In experiments on CaF2 (phase not stated), the static permittivity is 6.8 (single crystal, static). GGA-PBEsol gives CaF₂ (#58) a low-frequency dielectric constant of 6.7.

GFN1-xTB (tight binding) predicts that ordered Ga₀.₇₅Al₀.₂₅N (#166) (-0.75% biaxial strain in the (0001) plane) has an atomic volume of 10.8 Å^3/atom.

GGA-PBEsol predicts that MgCd₂Se₃ (#4) (+1% uniaxial strain along [010], other dimensions held) (remark: doubtful: it relaxed to a cell whose proportions differ from the given one's by over 8%) has a theoretical bandgap energy of 1.12 eV.

PBE+D4 predicts that ZnSiN₂ (#187) (at 3 GPa) has an atomic volume of 11.2 Å^3/atom.